Task: estimate the MACE-MPA-0 (machine-learned potential) result for a neutral Si monovacancy (site 1 of 6) in orthorhombic ordered Ge₀.₄Si₀.₆ in No. 44 (Ge-rich environment, 30 atoms per supercell).
Answer: formation enthalpy 2.8 eV

Q: What does MACE-MPA-0 (machine-learned potential) give for a neutral O vacancy (next to 1 Al) in In2GaAlO6 in P-6m2 (30-atom cell, from the pure elements)?
A: The formation enthalpy is 5.0 eV.

Task: estimate the GGA-PBE result for a neutral Cl monovacancy in trigonal ClI₂Na₃ in No. 164 (24-site supercell, all Δμ = 0 relative to the elemental phases).
Answer: formation enthalpy 4.3 eV

Q: What does GGA-PBE give for a neutral O interstitial in hexagonal NbTe₄W in No. 187 (24-site supercell, all Δμ = 0 relative to the elemental phases) (remark: doubtful: it includes the strain energy of another functional's geometry)?
A: The formation enthalpy is -0.1 eV.

Task: estimate the MACE-MPA-0 (machine-learned potential) result for a neutral N vacancy (site 1 of 6) in In2Ga3AlN6 in P3m1 (36-atom cell, from the pure elements).
Answer: formation enthalpy 0.8 eV

Q: What does PET-MAD-S 1.6 (machine-learned potential) give for a neutral N antisite on the P site in rhombohedral Ga₂NP in No. 160 (28-site supercell, all Δμ = 0 relative to the elemental phases)?
A: The formation enthalpy is -0.6 eV.

Q: What does r²SCAN give for a neutral Si monovacancy (next to 2 Mo, 4 Si and 2 Ti) in orthorhombic MoSi₈Ti₃ in No. 44 (36-site supercell, all Δμ = 0 relative to the elemental phases) (remark: doubtful: it includes the strain energy of another functional's geometry)?
A: The formation enthalpy is 0.2 eV.

Q: What does DFT-LDA give for a neutral Si-on-Sn antisite in SnSi3 in P3m1 (36-atom cell, Sn-rich) (remark: doubtful: it includes the strain energy of another functional's geometry)?
A: The formation enthalpy is -0.4 eV.

Q: What does rev-vdW-DF2 give for a neutral Mo antisite on the Se site (next to 3 Mo) in trigonal MoSe₂Te₂W in No. 156 (24-site supercell, all Δμ = 0 relative to the elemental phases)?
A: The formation enthalpy is 4.9 eV.

Q: What does PBE+D3(BJ) give for a neutral In-on-Ga antisite in In2GaP3 in P3m1 (24-atom cell, from the pure elements) (remark: doubtful: it includes the strain energy of another functional's geometry)?
A: The formation enthalpy is 0.3 eV.

Task: estimate the r²SCAN result for a neutral Rb monovacancy in rhombohedral ordered Cs₀.₅Rb₀.₅H in No. 166 (28-site supercell, all Δμ = 0 relative to the elemental phases) (remark: doubtful: it includes the strain energy of another functional's geometry).
Answer: formation enthalpy 3.0 eV

Q: What does rev-vdW-DF2 give for a neutral Hf vacancy in BaHfS3 in Pm-3m (40-atom cell, from the pure elements) (remark: doubtful: it includes the strain energy of another functional's geometry)?
A: The formation enthalpy is 8.1 eV.

Task: estimate the PET-OMAD-S (machine-learned potential) result for a neutral Ti monovacancy (6-fold site) in trigonal BNS₂Ti₄ in No. 164 (32-site supercell, all Δμ = 0 relative to the elemental phases).
Answer: formation enthalpy 5.1 eV

Q: What does PBE+D3 give for a neutral In monovacancy in orthorhombic CuInSSe in No. 25 (32-site supercell, all Δμ = 0 relative to the elemental phases) (remark: doubtful: it includes the strain energy of another functional's geometry)?
A: The formation enthalpy is 2.6 eV.

Q: What does GGA-PBE give for a neutral Se antisite on the Sn site (site 2 of 2) in rhombohedral SSeSn in No. 160 (24-site supercell, all Δμ = 0 relative to the elemental phases) (remark: doubtful: it includes the strain energy of another functional's geometry)?
A: The formation enthalpy is 1.7 eV.

Task: estimate the MACE-MPA-0 (machine-learned potential) result for a neutral Al monovacancy (site 2 of 2) in monoclinic Al₄C₃ in No. 12 (28-atom supercell at +1.2% equibiaxial strain parallel to (11-20), Al-rich growth conditions).
Answer: formation enthalpy 3.6 eV

Task: estimate the MACE-MPA-0 (machine-learned potential) result for a neutral Ta antisite on the Hf site in trigonal HfN₄Nb₂Ta in No. 156 (32-site supercell, all Δμ = 0 relative to the elemental phases).
Answer: formation enthalpy 1.5 eV

Task: estimate the GGA-PBEsol result for a neutral Bi antisite on the Sc site in a sheet of BiGeScTe₄ (28-site supercell, all Δμ = 0 relative to the elemental phases).
Answer: formation enthalpy 2.3 eV

Q: What does rVV10 give for a neutral O monovacancy (site 4 of 5) in orthorhombic K₂NbO₆Ta in No. 38 (30-site supercell, all Δμ = 0 relative to the elemental phases) (remark: doubtful: it includes the strain energy of another functional's geometry)?
A: The formation enthalpy is 5.9 eV.

Task: estimate the GGA-PBE result for the neutral Zn self-interstitial in trigonal Cd₅S₂Se₄Zn in No. 156 (36-site supercell, all Δμ = 0 relative to the elemental phases) (remark: doubtful: it includes the strain energy of another functional's geometry).
Answer: formation enthalpy 1.9 eV

Task: estimate the r²SCAN result for a neutral H interstitial in ScTaCo2 in P4/mmm (32-atom cell, from the pure elements) (remark: doubtful: it includes the strain energy of another functional's geometry).
Answer: formation enthalpy -0.6 eV

Task: estimate the GGA-PBEsol result for a neutral Te antisite on the Sn site in a sheet of Sb₂SnTe₄ (28-site supercell, all Δμ = 0 relative to the elemental phases).
Answer: formation enthalpy 1.5 eV

Task: estimate the revPBE+D3(BJ) result for a neutral Se vacancy (site 2 of 3) in Mg2SSe in Cm (36-atom cell, from the pure elements) (remark: doubtful: it includes the strain energy of another functional's geometry).
Answer: formation enthalpy 4.0 eV

Q: What does PET-OMAD-S (machine-learned potential) give for a neutral Ge monovacancy in tetragonal AlAsGeSe in No. 123 (32-site supercell, all Δμ = 0 relative to the elemental phases)?
A: The formation enthalpy is 0.1 eV.